Calculated properties

PBE run on tantalum niobium telluride TaNbTe₅ [Pm, monoclinic], under 6 GPa finished: longest Ta–X distance (X = first-shell neighbor) = 2.786 Å, change in cell volume = -12.93 %
PBEsol run on tantalum oxide Ta₂O₅ [Pmmn, orthorhombic], -2% equibiaxial strain in (100) finished: longest Ta–X distance (X = first-shell neighbor) = 2.171 Å, lattice strain perpendicular to the (100) planes = 1.401 %
PBEsol run on tantalum ruthenium oxide TaRuO₄ [P2₁/c, monoclinic], +2.4% axial strain in the [001] direction finished: longest Ta–X distance (X = first-shell neighbor) = 2.029 Å, average lateral strain = -0.863 %
PBE run on orthorhombic NaTaO₃ [Pnma, orthorhombic], -2% axial strain in the [001] direction finished: longest Ta–X distance (X = first-shell neighbor) = 2.001 Å, average lateral strain = 0.347 %
PBE run on titanium tantalum niobium carbide TiTa₃NbC₅ [Imm2, orthorhombic], +0.75% axial strain in the [001] direction finished: longest Ta–X distance (X = first-shell neighbor) = 2.248 Å, average lateral strain = -0.170 %
PBEsol run on zirconium tantalum silicide ZrTa₃Si₄ [Pmm2, orthorhombic] finished: longest Ta–X distance (X = first-shell neighbor) = 2.971 Å
PBEsol run on tantalum niobium nitride Ta₂NbN₃ [Cm, monoclinic], -1% equibiaxial strain in (001) finished: longest Ta–X distance (X = first-shell neighbor) = 2.227 Å, lattice strain perpendicular to the (001) planes = 0.591 %
r2SCAN run on tantalum niobium carbide Ta₆NbC₇ [Immm, orthorhombic], -1% equibiaxial strain in (010) finished: longest Ta–X distance (X = first-shell neighbor) = 2.241 Å, lattice strain perpendicular to the (010) planes = 0.295 %